Compound & Symmetry & Functional & Formation energy per atom [eV per atom] & expt. \\
\hline
La2Bi & I4/mmm & GGA-PBEsol & -0.78 & - \\
SrCd2Si2 & I4/mmm & PET-OMAD-S (machine-learned potential) & -0.27 & - \\
MgCd3O4 & Pm-3m & GGA-PBEsol & -1.43 & - \\
rhombohedral Ca2PI & R-3m, rhombohedral & GGA-PBEsol & -1.51 & - \\
rhombohedral CaCP2 & R-3m, rhombohedral & GGA-PBEsol & 0.03 & - \\
TiSiC2 & P3m1 & r2SCAN meta-GGA & -0.26 & - \\
ZrIn & P4/nmm & MACE-MPA-0 (machine-learned potential) & -0.14 & - \\
TiSi & Fm-3m & r2SCAN meta-GGA & -0.46 & TiSi (Pnma): formation enthalpy -39.2 kcal/mol (298 K) \\
AgCu2Al & P-6m2 & PET-OMat-S (machine-learned potential) & 0.17 & - \\
cubic SnPtMgLi & F-43m, cubic & DFT-LDA & -0.71 & - \\
3R-InCuO2 & - & GGA-PBE & -1.11 & - \\
trigonal In2GaP3 & P3m1, trigonal & GGA-PBEsol & -0.24 & - \\